Q: What does r²SCAN give for a Ni-on-Pt substitution (Ni$_\text{Pt}$) in Cu3Au-type VPt$_3$ (1 of 24 replaced) (remark: doubtful)?
A: The electronic density of states near the Fermi level (within about 0.4 eV) is 0.856 states/eV per atom, the spin polarization around the Fermi energy is 66.58 %, the total magnetization of the cell is 10.04 μ_B and the maximum local spin moment is 1.814 μ_B.

Q: What does r²SCAN give for a Ti-on-Hf substitution (TiHf) in HfPd$_5$Al in P4/mmm (25% Ti substitution)?
A: The electronic density of states near the Fermi level (within about 0.4 eV) is 0.196 states/eV per atom.

Task: estimate the r2SCAN+rVV10 result for an Au-on-Fe substitution (AuFe) in FeRh$_2$Se$_4$ in P$\bar{1}$ (1 of 4 replaced) (remark: doubtful: the moment doesn't fit the electron count, so bands are partly filled on this k-mesh).
Answer: total magnetization of the cell 3.498 μ_B and maximum local spin moment 3.314 μ_B

Task: estimate the PBEsol result for a neutral Ir vacancy (VIr) in IrNi$_5$ in Amm2 (supercell of 36 atoms, under nickel-rich conditions).
Answer: defect formation enthalpy ΔH$_f$ 1.71 eV

Q: What does PET-MAD-S 1.6 (machine-learned potential) give for a Ga-on-In substitution (GaIn) in Zr$_5$InPb$_3$ in P6$_3$/mcm (1 of 4 replaced)?
A: The energy of substitution is -0.87 eV.

Q: What does PBEsol give for a Re-on-vanadium substitution (Re$_\text{V}$) in CV$_2$ in P$\bar{3}$m1 (1 of 18 replaced)?
A: The electronic density of states near the Fermi level (within about 0.4 eV) is 0.579 states/eV per atom.

Q: What does HSE06 give for a neutral O interstitial in LaGe5 in Immm (24-atom cell, Ge-rich) (remark: doubtful: it includes the strain energy of another functional's geometry)?
A: The defect formation enthalpy ΔH$_f$ is -1.91 eV.

Q: What does rev-vdW-DF2 give for a (001)-oriented FeAs$_4$ surface in C2/m (9.3-Å-thick slab)?
A: The work function is 4.98 eV.